Simulation summary

At the r2SCAN+rVV10 level, tetragonal Rb<sub>2</sub>NaBiSe<sub>4</sub> [I-42m] shows a net magnetic moment of 0.00 μB/atom. At the hybrid DFT (HSE06) level, Mg5SeS4 [R-3m] shows a theoretical least direct gap of 3.89 eV, a theoretical band gap with spin-orbit coupling of 2.78 eV, a density of 3.02 g/cm³ and an energy above competing phases of 12 meV/atom. At the hybrid DFT (HSE06) level, orthorhombic Pd<sub>4</sub>GeSi [Pnma] shows a theoretical band gap of 0.00 eV. According to DFT (r2SCAN), a (110)-oriented surface of cubic LiMg<sub>2</sub>Ga [Fm-3m] (remark: on (110), nearest to Ga and Mg) has an energy of H2's fragments side by side in r2SCAN of -0.32 eV.